Simulation summary

La3Pt4Sn4 in Immm; r2SCAN meta-GGA; D(EF) 0.56 per eV per atom
NbRuIrPt in Pmmm; r2SCAN meta-GGA; D(EF) 0.38 per eV per atom
YAuAl in P-62m, hexagonal; r2SCAN meta-GGA; D(EF) 0.52 per eV per atom
ZrRh2Zn in P4/mmm, tetragonal; r2SCAN meta-GGA; D(EF) 0.38 per eV per atom
ZrNbSb in Pnma; r2SCAN meta-GGA; D(EF) 0.45 per eV per atom
Ba2Pt3Si5 in Ibam, orthorhombic; r2SCAN meta-GGA; D(EF) 0.30 per eV per atom
Mg5Zn2In4 in Pbam, orthorhombic; r2SCAN meta-GGA; D(EF) 0.36 per eV per atom
Zr2TiIr9 in P4/mmm, tetragonal; r2SCAN meta-GGA; D(EF) 0.68 per eV per atom
Hf5ZrRu6 in Cmmm; r2SCAN meta-GGA; D(EF) 0.16 per eV per atom
Y11Cu4Al9 in Cmmm, orthorhombic; r2SCAN meta-GGA; D(EF) 0.62 per eV per atom
Y2Pd3AlSi4 in P-4m2, tetragonal; r2SCAN meta-GGA; D(EF) 0.26 per eV per atom
BiAm3O3 in C2/m, monoclinic; r2SCAN meta-GGA; D(EF) 0.62 per eV per atom
SrPt3Bi3 in P63/m; r2SCAN+rVV10; D(EF) 0.71 per eV per atom
La2Ni4BiAs3 in P-4m2; r2SCAN meta-GGA; D(EF) 0.47 per eV per atom
SrRh2SnAs in P4/nmm, tetragonal; r2SCAN meta-GGA; D(EF) 0.67 per eV per atom
ZnIn2Sn in P4/mmm, tetragonal; r2SCAN meta-GGA; D(EF) 0.45 per eV per atom